{"compound": "TiMo2NbSe8", "space_group": "Pmm2", "system": "Te substituting for Se (next to 1 Mo and 2 Ti), 1 in 16", "method": "r2SCAN+rVV10", "cell length a [Å]": 3.390, "b lattice parameter [Å]": 13.04, "unit cell dimension c [Å]": 5.905, "average distance from the dopant site to its 3 nearest neighbors [Å]": 2.742, "per-atom volume change ΔV/V_0 [%]": 1.821}